Simulation summary

crystal, method, remark, "exchange-mediated step-descent rate per path, 25 °C [s⁻¹]", "exchange-mediated step-descent rate per path, 100 °C [s⁻¹]", "exchange-mediated step-descent rate per path, 250 °C [s⁻¹]", "exchange-mediated step-descent rate per path, 400 °C [s⁻¹]"
a single Ir adatom at a B step (with a triangular microfacet) of Ru(0001), transition-state theory on r²SCAN+rVV10 with PBEsol's prefactor, "this method missed its lab check on barriers; the program warned about an electronic state; the slab's magnetism may be an artefact; the prefactor is assumed, and may be tenfold off", 45000, 1.6e+06, 1e+08, 9.7e+08